Computed values

| Formula | Case | Theory | Remark | Shortest Mo–Mo bond length [Å] | d$_{max}$(Mo–Mo) [Å] | Mo–C(ads) bond length [Å] |
|---|---|---|---|---|---|---|
| pristine Mo(110) | surface Mo atom (bonded to 10 Mo, and to C of the adsorbate; level with the adsorbate-free surface's top heavy atom) beside the adsorbed product of the step C5H5* → C5H4* + H* (earlier: Cp is adsorbed alone), 0.89 nm⁻² coverage | r²SCAN+rVV10 | the product may have lower forms | 2.61 | 3.17 | 2.49 |